Simulation summary

formula & symmetry & system & theory & remark & result \\
\hline
Mg$_{4}$N$_{2}$HF & #74 & - & HSE06+BSE & - & ground-state direct-exciton binding energy 0.460 eV \\
Ir8Co & I4/mmm & (100) surface, 4.0 Å film & r2SCAN meta-GGA & - & vacuum work function 4.95 eV \\
titanium chromium carbide Ti$_{3}$CrC$_{4}$ & #166 & neutral $\mathrm{V_{Ti}}$ (site 2 of 2), relative to the pure elements, supercell of 32 atoms & r2SCAN meta-GGA & - & E$_{form}$ 8.97 eV \\
TaRh$_{6}$Pt$_{5}$ intermetallic & #65 & (010) surface plane, 17.4 Å thick layer & r²SCAN+SOC & - & vacuum work function 5.16 eV \\
SrCa5Ni3Si9 & Amm2 & - & SevenNet-l3i5 (machine-learned potential) & - & formation enthalpy -0.48 eV atom⁻¹ \\
Cu3PSe4 & Pmn21 & - & DFT-LDA & - & calculated energy gap between occupied and unoccupied states 0.022 eV \\
Fe$_{5}$Si$_{2}$Ge & #139 & - & DFT-LDA & - & calculated E$_{g}$ 0.00 eV \\
Be12Au & I4/mmm & Cu substituting for Au, 1 in 4 & r2SCAN meta-GGA & - & substitutional energy 0.26 eV \\
barium lead iodide BaPb$_{2}$I$_{6}$ & #166 & neutral $\mathrm{V_{I}}$ (site 3 of 3), periodic cell with 36 atoms & r²SCAN+D3(BJ) & doubtful: the moment doesn't fit the electron count, so bands are partly filled on this k-mesh & calculated widest gap in the density of states around E$_{F}$ 2.620 eV; calculated energy gap between occupied and unoccupied states 0.000 eV \\
Ni$_{4}$CuSn intermetallic & #12 & (110) surface plane, 13.0 Å thick layer & DFT (PBEsol) & - & DOS near E$_{F}$ (about ±0.2 eV) 1.109 states/eV per atom \\
scandium phosphide Sc$_{7}$P$_{3}$ & #186 & neutral $\mathrm{Sc_{i}}$, Sc-rich limit, 40-atom supercell & OFR2 & doubtful: it includes the strain energy of another functional's geometry & E$_{form}$ 3.59 eV \\
CdI2-type silicon disulfide & - & two-dimensional structure, 3L & r²SCAN+rVV10 & - & electron effective mass 0.27 m0 \\
lanthanum scandium oxide La$_{3}$ScO$_{6}$ & #148 & neutral $\mathrm{V_{Sc}}$ (site 2 of 2), relative to the pure elements, supercell of 40 atoms & SOGGA & doubtful: it includes the strain energy of another functional's geometry & E$_{form}$ 12.82 eV \\
tantalum silver fluoride Ta$_{2}$AgF$_{12}$ & #2 & $\mathrm{O_{F}}$ (site 4 of 6), 1 of 24 replaced & SOGGA & - & DOS near E$_{F}$ (about ±0.4 eV) 0.172 states/eV per atom \\
Ga$_{6}$Te$_{4}$SeS & - & two-dimensional structure & HISS & - & calculated widest gap in the density of states around E$_{F}$ 2.629 eV; calculated energy gap between occupied and unoccupied states 2.629 eV \\
Y3RhAgPdGa3 & P-6 & - & rVV10 & doubtful: it includes the strain energy of another functional's geometry & mixing enthalpy with respect to P$\bar{6}$2m Y$_{3}$RhPd$_{2}$Ga$_{3}$ and P$\bar{6}$2m Y$_{3}$RhAg$_{2}$Ga$_{3}$ -2.222 meV atom⁻¹ \\